With r2SCAN+rVV10, we obtain for an S atom (bonded to 3 O and C) of intact adsorbed MeSO3H on hydroxylated monoclinic ZrO2(-111) surface (4.5 bridging OH/nm²) (at a coverage of 0.75/nm²) (remark: at best metastable, as a reacted form is lower; a bond of the surface opens) a minimum S–O bond length of 1.43 Å, a maximum bond distance r_max(S–O) of 1.54 Å, a bond distance R(S–C) of 1.75 Å and a height h above the top non-H atom of the adsorbate-free slab of 2.1 Å.